Computed values

LaNi4Cu in P-6m2, neutral La interstitial, 36-atom cell by DFT-PBEsol => N(E) within ~0.4 eV of EF 0.957 states/eV per atom, M_tot per cell 0.000 μB, highest spin moment of any atom 0.000 μB
tetragonal GaZn2Sc in P4/mmm, no. 123, neutral Sc on the Zn site (ScZn), 32-atom cell by HSEsol => N(E) within ~0.4 eV of EF 0.431 states/eV per atom
V in Im-3m, Pb substituting for V, 1 in 54 by DFT-r2SCAN => N(E) within ~0.4 eV of EF 1.445 states/eV per atom
cubic InPdZr6 in Pm-3, no. 200 by DFT-PBEsol => N(E) within ~0.4 eV of EF 1.042 states/eV per atom
rhombohedral Al7NiRu6 in R-3, no. 148, Zn substitutional on Al (ZnAl) (next to 1 Ni and 7 Ru), 1 in 14 by DFT-HSE06 => N(E) within ~0.4 eV of EF 0.388 states/eV per atom
SrRuCoAs2 in I-4m2, Ba substituting for Sr, 1 in 5 by DFT-r2SCAN => N(E) within ~0.4 eV of EF 0.420 states/eV per atom
hexagonal RuB (ruthenium monoboride) in P-6m2, no. 187, Ni substitutional on Ru (NiRu), 1 in 18 by r2SCAN+rVV10 => N(E) within ~0.4 eV of EF 0.325 states/eV per atom
B2 RuAl in Pm-3m by SCAN => N(E) within ~0.4 eV of EF 0.713 states/eV per atom
tetragonal RuU2C2 in I4/mmm, no. 139, O substitutional on C (OC), 1 in 10 by BEEF-vdW => N(E) within ~0.4 eV of EF 1.346 states/eV per atom, spin polarization near EF 56.42 %, M_tot per cell 9.493 μB, highest spin moment of any atom 1.255 μB
hexagonal Cu2CaSi in P63/mmc, no. 194 by r2SCAN-L (remark: doubtful) => N(E) within ~0.4 eV of EF 0.333 states/eV per atom
orthorhombic Fe5Sb3As in Imm2, no. 44 by DFT-HSE06 => N(E) within ~0.4 eV of EF 0.303 states/eV per atom, spin polarization near EF -7.33 %, highest spin moment of any atom 3.083 μB
Ti2PtPdIn2 in P-6m2, Pb substituting for In (next to 3 Pd, 2 Pt and 6 Ti), 1 in 12 by DFT-HSE06 => N(E) within ~0.4 eV of EF 0.512 states/eV per atom
211 MAX phase AlTi2C, Fe substitutional on Al (FeAl), 1 in 8 by DFT-HSE06 => N(E) within ~0.4 eV of EF 0.364 states/eV per atom, spin polarization near EF -5.80 %, M_tot per cell 3.362 μB, highest spin moment of any atom 3.373 μB
tetragonal HfSb2 (hafnium diantimonide) in P4/nmm, no. 129 by optB86b-vdW => N(E) within ~0.4 eV of EF 0.349 states/eV per atom
B11 AuTi, Zr substitutional on Au (ZrAu), 12.5% Zr by HSEsol => N(E) within ~0.4 eV of EF 0.512 states/eV per atom
orthorhombic WTe2 (tungsten telluride) in Pmn21, no. 31 by HSE06+D3(BJ) => N(E) within ~0.4 eV of EF 0.165 states/eV per atom
rhombohedral SnY2C in R-3m, no. 166, neutral H interstitial (H_i), 28-atom cell by DFT (LDA) => N(E) within ~0.4 eV of EF 0.341 states/eV per atom
In2BiO5 in C2/c by HISS (remark: doubtful: the average over energy may be far from the value at the Fermi level itself, and can even change the other way) => N(E) within ~0.4 eV of EF 0.174 states/eV per atom
monoclinic Sn2PtLa in P21/m, no. 11, Al substitutional on Sn (AlSn) (site 1 of 3), 1 in 16 by HSE12s => N(E) within ~0.4 eV of EF 0.317 states/eV per atom
tetragonal InPd2Hf in P4/mmm, no. 123, under +1.6% of biaxial strain in the (001) plane (on the ordered crystal's own axes) by DFT-r2SCAN => N(E) within ~0.4 eV of EF 0.491 states/eV per atom
tetragonal SnIn2AgAu2 in P-4m2, no. 115, Zn substitutional on Au (ZnAu), 1 in 8 by DFT-PBEsol => N(E) within ~0.4 eV of EF 0.347 states/eV per atom
PdZn5 in P-62m by DFT (LDA) => N(E) within ~0.4 eV of EF 0.249 states/eV per atom
tetragonal ZnCo2Zr3 in P4/mmm, no. 123, neutral Co on the Zr site (CoZr) (next to 8 Co and 6 Zr), 24-atom cell by HISS (remark: doubtful: the cells may be in different spin or electronic states, so their differences needn't come from the stated change) => N(E) within ~0.4 eV of EF 0.416 states/eV per atom, M_tot per cell 10.26 μB
hexagonal Rh3W in P63/mmc, no. 194, Ga substitutional on W (GaW), 25% Ga by TASK => N(E) within ~0.4 eV of EF 0.737 states/eV per atom